| compound | space group | case | theory | volume [Å³/atom] |
|---|---|---|---|---|
| TaV₅Nb | P1̄, No. 2 | - | PET-OMat-S (machine-learned potential) | 15.0 |
| Mg₄SeSTe₂ | P1, No. 1 | - | HSE06 hybrid DFT | 28.7 |
| ZrTeSe₄ | C2/m, No. 12 | biaxial ε_∥ = -3%, (100) plane | PET-OMat-S+D3(BJ) (machine-learned potential) | 24.9 |
| VMn2 | Fd-3m | - | r2SCAN meta-GGA | 11.6 |
| Au₂CuIn₄ | R3̄m, No. 166 | - | HISS | 21.9 |
| Sc₃IrO₆ | R3̄, No. 148 | - | DFT (PBEsol) | 11.5 |
| FeCo₆Ge | P6̄m2, No. 187 | - | DFT-LDA | 10.3 |
| Y₂Ag₂Ga₃ | C2/m, No. 12 | - | r2SCAN meta-GGA | 20.1 |
| C₁₂H₁₂N₂S₂ | P1̄, No. 2 | - | r²SCAN+D3(BJ) | 10.2 |
| Ca₂Si₃O₈ | C2/m, No. 12 | biaxial ε_∥ = -1%, (001) plane | HSE06 hybrid DFT | 10.3 |
| Ba₂SrIn₂As₄ | C2/m, No. 12 | - | HSE06 hybrid DFT | 30.3 |
| ScAuIn₅ | P4/mmm, No. 123 | - | r²SCAN+D3(BJ)-ATM | 23.1 |
| NiPtCuAl₃ | Pmm2, No. 25 | - | DFT (PBEsol) | 15.8 |
| barium cuprate | Cmmm, No. 65 | uniaxial strain ε = -0.8% along [010] | HSE12s | 15.0 |
| PbZn₄Se₅ | I4/mmm, No. 139 | - | r2SCAN meta-GGA | 21.2 |
| CdHgSe₂ | P4/mmm, No. 123 | at 1.5 gigapascals | DFT (PBEsol) | 22.2 |